Formula  Symmetry  System  Method  Remark  Result  experiment
AuCl3  P21/c  -  rev-vdW-DF2  -  conduction-band effective mass 1.77 mₑ  -
MnRu2PdCo2 intermetallic  P4mm, tetragonal  -  DFT-HSE06  not the ground state  net magnetization 1.92 Bohr magnetons per atom  -
C20H18N4  P-1, triclinic  -  rVV10  without LO-TO splitting  highest optical phonon frequency at Γ 3118 1/cm  -
La2CoGa8  P4/mmm  -2% uniaxial strain along [100]  DFT-r2SCAN  -  c lattice constant 11.54 Å; D_calc 6.944 g/cm^3; mean nearest-neighbour distance 2.790 Å; smallest first-neighbour distance of lanthanum 3.046 Å; maximum first-shell La–neighbour separation r_max 3.479 Å; mean transverse strain ε_trans 0.412 %  -
Cd4SSe2Te  P4/mmm, tetragonal  -  DFT-PBEsol  -  density of electronic states g(E) within roughly 0.2 eV on either side of the Fermi level 0.209 states/eV per atom; Voigt–Reuss–Hill shear modulus 29.97 GPa; E_Hill 78.34 GPa; C11 105.6 GPa; C12 57.56 GPa; C13 41.17 GPa  -
Rb2SnBrI3  I4mm  on the lattice of Cs2SnBrI3  DFT-HSE06  -  theoretical electronic band gap 1.40 eV  -
In3Ga2SbAs4  Cm, monoclinic  -  SCAN+rVV10  -  theoretical electronic band gap 0.00 eV  -
calcium silver germanide Ca2AgGe2  C2/m, monoclinic  -  DFT-PBEsol  -  ΔE_f -0.59 eV atom⁻¹  -
SbGa3N2P2  P3m1, trigonal  at the lattice parameters of SbAl3N2P2  MS-B86bl  -  density of electronic states g(E) within roughly 0.2 eV on either side of the Fermi level 0.187 states/eV per atom  -
Ga4BP5  R3m, rhombohedral  under 6 GPa pressure  DFT-HSE06  -  relative change in volume ΔV/V_0 -5.417 %  -
FeNi4Zn2Sn intermetallic  P4/mmm, tetragonal  -  DFT (LDA)  not the ground state  C13 185.1 GPa; C33 197.0 GPa; C44 107.4 GPa; highest spin magnetic moment among all atomic sites 2.670 μ_B; MAE per atom (> 0 for easy axis) 0.057 meV atom⁻¹; MCA energy density (+ easy axis, − easy plane) 0.769 MJ/m³  -
Sb4TeSe3Cl4  P3m1, trigonal  -0.8% isotropic strain within the (0001) plane  rVV10  -  atomic volume 29.3 Å³/atom  -
C20H13Br2Sb  P-1, triclinic  -  rVV10  doubtful: it relaxed to a cell whose proportions differ from the given one's by over 8%  compression modulus 12 GPa  -
magnesium cadmium telluride MgCd3Te4  Pmm2, orthorhombic  -  DFT-PBEsol  -  atomic volume 34.1 Å³/atom  -
Pb2NbTaO6  P4/mmm  at 8 GPa  DFT-PBEsol  -  density of electronic states g(E) within roughly 0.2 eV on either side of the Fermi level 0.400 states/eV per atom  -
tin rhenium sulfide SnReS4  P2/m, monoclinic  -  DFT-r2SCAN  -  density of electronic states g(E) within roughly 0.2 eV on either side of the Fermi level 0.621 states/eV per atom  -
rubidium tantalum niobium oxide Rb2TaNbO6  Imm2, orthorhombic  [010]–[100] shear strain: +3.38%  DFT-r2SCAN  doubtful  orientationally averaged effective hole mass (harmonic average) 1.654 mₑ  -
C8H9BrN2O3  P-1, triclinic  -  HSE03+SOC  doubtful  conduction-band effective mass 4.09 mₑ  -
SmMn2Ga2  I4/mmm  -  PBEsol+SOC  not the ground state  density of electronic states g(E) within roughly 0.2 eV on either side of the Fermi level 2.527 states/eV per atom; highest spin magnetic moment among all atomic sites 5.202 μ_B; largest absolute orbital contribution to an atom's magnetic moment 1.968 μ_B  -
indium lithium oxide InLiO2  P63/mmc, hexagonal  at the lattice parameters of YLiO2  DFT (LDA)  -  conduction-band effective mass 0.30 mₑ  -
Na2FeGeS4  C2, monoclinic  120° magnetic spiral  DFT-HSE06  -  highest spin magnetic moment among all atomic sites 3.452 μ_B; energy relative to the FM-initialized state -1.022 meV per Fe atom  -
Pd8Se7S  P1, triclinic  -  DFT-PBEsol  doubtful: the average over energy may be far from the value at the Fermi level itself, and can even change the other way  density of electronic states g(E) within roughly 0.4 eV on either side of the Fermi level 0.375 states/eV per atom  -
Ga3AsSb2  Cm, monoclinic  -  DFT-HSE06  doubtful: it includes the strain energy of another functional's geometry  ΔE_f 0.03 eV atom⁻¹  -
C23H12F3NO6Te4  P-1  -  DFT (LDA)  -  orientationally averaged effective hole mass (harmonic average) 1.956 mₑ  -
zirconium ruthenium tin germanide Zr4Ru8SnGe3  Pm-3m, cubic  -  DFT-r2SCAN  -  D_calc 10.04 g/cm^3; mean nearest-neighbour distance 2.710 Å; lattice parameter a 6.298 Å; ⟨d_NN⟩ (Zr site, 8-fold coordination) 2.727 Å  -
thallium calcium manganese telluride Tl2CaMn2Te4  C2/m, monoclinic  -  PET-OMat-S (machine-learned potential)  -  compression modulus 19 GPa  -
zinc indium arsenide Zn2InAs2  I4/mmm, tetragonal  -  PET-OMAD-S (machine-learned potential)  -  lowest Γ-point phonon frequency excluding acoustic modes (imaginary reported as negative) 44.81 1/cm  -
Ti4IrNiAl6 intermetallic  Imm2, orthorhombic  -  optB88-vdW  -  density of electronic states g(E) within roughly 0.4 eV on either side of the Fermi level 0.704 states/eV per atom  -
Pb  Im-3m, cubic  -  DFT-r2SCAN  -  theoretical electronic band gap 0.00 eV  Pb (phase not stated): band gap = 0 eV (a metal, no gap)
hafnium niobium fluoride HfNbF6  Fm-3m, cubic  -  DFT-r2SCAN  -  lattice parameter a 8.281 Å; D_calc 4.508 g/cm^3; mean nearest-neighbour distance 2.026 Å; smallest first-neighbour distance of fluorine 2.011 Å; maximum first-shell F–neighbour separation r_max 2.129 Å  -
C18H14O2Se2  P-1  -  rVV10  -  conduction-band effective mass 1.12 mₑ  -
Ag2MnGeS4  I-4, tetragonal  parallel spins  DFT-PBEsol  -  atomic volume 21.1 Å³/atom  -